| Crystal | Symmetry | System | Method | Remark | Result |
|---|---|---|---|---|---|
| ScF3(100) at its fivefold site | - | reaction Sc(NH3)2* + 3 F* → Sc vacancy + ScF3(NH3)2(g) at a top Sc atom (originally bonded to 5 F), 1.62 nm² cell | ωB97M-V//r2SCAN+rVV10 | not checked against measurements; a state may be metastable; the vacancy's form may be peculiar to r2SCAN+rVV10 | etch product desorption energy 5.30 eV |
| interstitial H in the near-interface region of the Al2O3/GaN(0001) system | - | 1.3 Å into the GaN from interface 1, the Ga face, (0001), of GaN against Al2O3, bonded to 1 N at charge +1, bonded to 1 Ga at charge -1, Fermi level at the VBM of GaN, against H2 molecules | HSE | one site in one model; not checked against measurements | formation energy (q = +1) -0.90 eV |
| unsupported ultrathin film of rutile-phase SnO2 (P42/mnm) consisting of 6 cation planes parallel to (100) | - | 2×1 cell, with 1 × (O replaced by 2 Cl) on each face per 30 Å² cell | r2SCAN+rVV10 | not checked against measurements; the k-mesh can miss a band edge | ionisation potential averaged over the two faces 7.90 eV; electron affinity referenced to the mean vacuum level of the two surfaces 6.55 eV; theoretical band gap (counting any surface states) 1.35 eV |
| bixbyite In2O3 | Ia-3 | Na on In's site, charge -1, spin 1/2, on the In site with 6 O at a mean 2.18 Å, about C1 symmetry, nucleus: O with 4 In at 2.13 to 2.25 Å, 2.69 Å from the atom with the most spin | PBEsol on HSE06 geometries | this charge is never the stable one | ¹⁷O isotropic hyperfine coupling constant -2.13 MHz; axial component of the ¹⁷O hyperfine tensor, (A∥ − A_iso)/2 -13.6 MHz; ¹⁷O nuclear quadrupole coupling e²Qq/h -2.15 MHz; spin-up minus spin-down electron count in the atom's Voronoi cell 0.083 electrons |
| bare rutile TiO2(110) | - | ordered monolayer of the thiol C8H18S (R-SH → RS* + H*, R = octyl, H* on a surface anion) | r2SCAN+rVV10 on rev-vdW-DF2 geometries | not checked against measurements; sensitive to the slab's thickness; a small difference, which magnifies errors; at one density or more, not every molecule is bonded to the surface; at one density or more, protons moved, so the layer isn't quite the equation's product | grafting energy per additional molecule between grafting densities of 3.49 and 5.23 nm⁻² (negative = favourable) -0.7 eV |
| amorphous SiO2 film surface with an areal OH density of 4.1/nm² | - | reaction [C2H3O2]* + Ru(cymene)(chd) → [C2H3O2]Ru(cymene)* + chd (Ru(cymene)(chd) = (1,3-cyclohexadiene)(p-cymene)ruthenium) at a full inhibitor layer of acetic acid (bound by AcOH + OH* → C2H3O2* + H2O; 3.4 per nm²), 1.45 nm² surface unit cell | optB88-vdW//r2SCAN+rVV10 | not checked against measurements; one patch of a glass that a learned potential made; the slab has a lower form | overall reaction energy, separated reactants to separated products 2.29 eV |
| Si-doped wurtzite Al0.75Sc0.25N with Si on 12.5% of cation sites and charge-compensating vacancies on 4.17% of cation sites | - | fully relaxed, one Al28Sc12Si6N48 SQS, lowest unconstrained polarization switching pathway found for 48 f.u. | HSE06 on r2SCAN+rVV10 geometries | - | theoretical band gap (at the transition state) 3.82 eV |
| homogeneous gas-phase protolytic reaction between WOCl4 and HI producing WOCl3I and HCl | - | - | CCSD(T)//ωB97X-D3(BJ) | the same calculation in ωB97M-V missed its lab check on transition metals' reaction enthalpies | H(products) − H(reactants) at 298 K 3.3 kJ mol⁻¹ |
| hydrogenated a-SiCN containing 39 atom % H (Si36N22C28H54 supercell) | - | reaction Si-N + H2S → Si-SH + H-N of one molecule with one Si-N bond, lowest-lying among such bonds considered | r2SCAN on r2SCAN+rVV10 geometries | barely checked against measurements; the glass is a bond-switching model; probably about 0.2 eV too low, to judge by coupled cluster on molecules; not counting bonds whose product is barely a minimum; the attacked bond doesn't fully break; a higher saddle may lie on the way | transition-state energy relative to the gas-phase molecule and pristine glass 0.44 eV |
| H-atom loss on electron ionization of gaseous AlHFCl (products: AlFCl⁺ + H + 2 e⁻) | - | - | r2SCAN-D4//ωB97X-D3(BJ) | not checked against measurements | 0 K thermochemical threshold energy 11.76 eV |
| TiSi2 | Fddd | Ga on Ti's site, rich limits set by the pure elements or spontaneous vacancies, ignoring other compounds | optB86b-vdW on r2SCAN geometries | not checked against measurements | Ga impurity formation energy in the Ti-rich limit, referenced to bulk Ga 3.84 eV; Ga impurity formation energy in the Si-rich limit, referenced to bulk Ga 2.19 eV |
| aqueous half-reaction [Mn(OH)4(H2O)2]⁻ + e⁻ ⇌ [Mn(OH)4]²⁻ + 2 H2O | - | - | r2SCAN-D4/SMD//B3LYP-D4 with no outer waters and a literature proton hydration energy | the same calculation in ωB97M-V/SMD missed its lab check; the method's mean absolute error on like measurements is 0.26 V; a structure keeps a stray imaginary mode | standard-state reduction potential referenced to SHE -1.17 V |